Calculated properties

When ZrSnSi (P4/nmm) is calculated with r²SCAN, the ΔH_f is -0.4 eV per atom.
When TiGeSe3 (Fddd) is calculated with r²SCAN+rVV10, the ΔH_f is -0.8 eV per atom.